Compound; Symmetry; System; Method; Remark; Result
β-gallium(III) oxide; C2/m, monoclinic; Ca-on-Ga substitution neighboring an In-on-Ga substitution (CaGa–InGa), charge 0, spin 1/2, on the Ga site with 6 O at a mean 2.00 Å and the Ga site with 6 O at a mean 2.00 Å, about C1 symmetry, nucleus: O with 3 Ga at 1.86 to 1.95 Å, 2.76 Å from the atom with the most spin; HSE06; -; "¹⁷O principal hyperfine coupling constant (smallest in magnitude) -0.61 MHz; oxygen-17 hyperfine interaction tensor eigenvalue with the middle absolute value -0.90 MHz; oxygen-17 hyperfine interaction tensor eigenvalue farthest from zero -23.0 MHz; core-polarization contribution to the ¹⁷O isotropic hyperfine coupling constant 5.92 MHz"
SiH3CH3 adsorbed on the PF3-precovered (4.3 nm⁻²), Co/Si-terminated CoSi(100) surface; -; cell cross-section 1.17 nm^2; RPBE//rev-vdW-DF2; the same calculation in rev-vdW-DF2 missed its lab check on clean surfaces; ΔE_ads (negative for stable adsorption) -0.03 eV
reaction Ru(C6H6)(chd)* → Ru(cyclo[CCHCHCHCHCH])(chd)* + H* on Ru(0001); -; chd: 1,3-cyclohexadiene; harmonic transition-state theory on r2SCAN+rVV10//rev-vdW-DF2; "the same calculation in rev-vdW-DF2 missed its lab check on barriers; an adsorbate's ring lies on the surface, and has nearly left its metal"; lg(k_rev/s⁻¹) at 300 °C, site-normalised, unit coverages -15.8
polar orthorhombic HfO2 (Pca2₁) with N on 3.12% of anion sites, charge-compensated by vacancies on 1.56% of O sites; -; (111) film, +2% biaxial, Hf32O61N2 cell, uniform switching via Pbcm (O across cation planes); LDA; not checked against measurements; "ferroelectric switching barrier 183.8 meV per formula unit; energy difference between the reversed and initial states at fixed dopant positions 15.7 meV per formula unit; half of the polarisation reversal 2P_s along the c-axis 69.7 μC cm⁻²"
germanium interstitial in amorphous Ta2O5; -; average of the lowest-energy sites of the cells; r2SCAN+rVV10 on r2SCAN geometries; "not checked against measurements; a learned potential made the glass; a charge between them is left out, as it didn't stay on the guest"; charge-state transition level (+4/+2) referenced to the VBM 2.11 eV
ferroelectric orthorhombic hafnia; -; Sc-on-Hf substitution neighboring a Si-on-Hf substitution (ScHf–SiHf), charge -2, spin 1/2, about C1 symmetry, nucleus: Si with 3 O at 1.68 to 1.70 Å, part of the defect and with the most spin; HSE06; the electron may be partly the host's own; "Voronoi spin population of the atom 0.604 electrons; s-orbital spin population in the atom's PAW sphere 0.180 electrons; net p-electron spin within the atom's projector augmented-wave sphere 0.171 electrons; d-orbital spin population in the atom's PAW sphere 0.008 electrons"
the reaction Al(N(CH3)2)2(Cp)* → Al(N(CH3)2)2* + (Cp)* on Al/Cu-terminated θ-CuAl2(101); -; -; RPBE//rev-vdW-DF2; the saddle has no imaginary mode on a rigid slab; transition-state level on the energy profile, with the gas-phase reactant as zero -0.19 eV
TaSi2 (tantalum disilicide); P6222, hexagonal; migration of the Rh interstitial; r2SCAN; not checked against measurements; "diffusion barrier along [100] 1.92 eV; 3D migration barrier 2.24 eV; highest saddle-point energy along the Rh diffusion path relative to bulk Rh 4.15 eV"